First-principles data

formula & symmetry & case & theory & remark & formation energy [eV/atom] \\
\hline
orthorhombic CoGePtSi & Pmc2_1 & - & LAK & doubtful: it includes the strain energy of another functional's geometry & -0.3 \\
Mg2GaBiO6 & R3 & - & DFT-HSE06 & - & -1.9 \\
hexagonal TaV5 & P-62m & - & DFT (LDA) & doubtful: it includes the strain energy of another functional's geometry & 0.3 \\
monoclinic Mg3Te7Zn4 & Cm & - & DFT (LDA) & doubtful: it includes the strain energy of another functional's geometry & -0.5 \\
monoclinic Pb3S2Se4Zn3 & Cm & - & DFT-HSE06 & - & -0.6 \\
trigonal ordered In0.5Ga0.5S0.5Te0.5 & P3m1 & - & DFT (LDA) & doubtful: it includes the strain energy of another functional's geometry & -0.4 \\
hexagonal BaCo3Cu2 & P6/mmm & - & DFT-PBEsol & - & 0.3 \\
orthorhombic ordered Hg0.5Zn0.5SnSb2 & Aem2 & - & MACE-MPA-0 (machine-learned potential) & - & 0.0 \\
trigonal Ga2Mn2Si & P-3m1 & - & WC & doubtful: it includes the strain energy of another functional's geometry & -0.2 \\
Y3As2Bi & P-3m1 & P-3m1 order with 17% unlike pairs & MS-PBEl & doubtful: it includes the strain energy of another functional's geometry & -1.4 \\
monoclinic Ca5In & C2/m & - & r2SCAN+SOC & - & -0.2 \\
cubic AlCoMnRh & P-43m & - & DFT-HSE06 & doubtful: it includes the strain energy of another functional's geometry & -0.6 \\
WTa2Si2C5 & R3m & - & SG4 & doubtful: it includes the strain energy of another functional's geometry & 0.2 \\
tetragonal Ga2MgTe4 & I422 & - & DFT-r2SCAN & - & -0.4 \\
Zr4SnC2Se & P-6m2 & - & DFT (LDA) & doubtful: it includes the strain energy of another functional's geometry & -1.1 \\
In2Ga2Bi2AsSb & C2 & - & DFT-PBEsol & - & 0.0 \\